Simulation summary

Q: What does DFT-r2SCAN give for a neutral C interstitial (C_{i}) in Ag (elemental silver) (relative to the pure elements, supercell of 27 atoms) (remark: doubtful)?
A: The energy of formation is 4.1 eV.

Q: What does PW91 give for a neutral C interstitial (C_{i}) in Li3Ga2 intermetallic (No. 166) (35-atom supercell, Ga-rich conditions) (remark: doubtful: it includes the strain energy of another functional's geometry)?
A: The energy of formation is 2.8 eV.